Formula  Space group  Theory  p-type dopability limit above the valence band edge [eV]  n-type Fermi-level pinning position below the conduction band edge [eV]
PtCuCsSe5  P21/m  the study of doping limits (r2SCAN+rVV10, against HSE06's band edges)  0.87  0.95